Computed values

rev-vdW-DF2 predicts that the band of the O-H stretch of weakly hydrogen-bonded OH bonded to Si (the lower in wavenumber of 2 such; one mode per cell) at the reacting site before the step O-H* + Ru(EtCp)(dmpd) → O-Ru(dmpd)* + EtCpH (dmpd = 2,4-dimethylpentadienyl) on SiO2(101) (α-cristobalite, 4.9 single silanols/nm²) (supercell cross-section 1.6 nm²) (remark: such values missed their lab check in r2SCAN+rVV10) has a wave number (harmonic) of 3540 cm^-1.